Computed values

pyrochlore Gd2Sn2O7; r²SCAN; volume 13.1 Å³/atom
Hf4C3N (R-3m); anisotropic Eliashberg theory in r2SCAN; superconducting temperature by anisotropic Eliashberg theory in r2SCAN 0.0 K
LiZrIn6 (P4/mmm), (100) facet; r²SCAN; work function 4.14 eV
Au2GeF8 (P-1); r2SCAN+rVV10; density 6.95 g/cm³; energy above competing phases 13 meV/atom; cohesive energy 3.44 eV/atom